Computed values

optB88-vdW//rev-vdW-DF2 gives the reaction C2H2* → 2 CH* on Al-terminated θ-CuAl2(001) precovered with 5.5 N per nm² (1.46 nm² cell) (remark: not checked against measurements; the surface itself rearranges; the layer rearranges into a higher form than its reference, and a lower one may exist; an adsorbed state may be short-lived) a reaction energy (each species adsorbed separately) of -1.55 eV.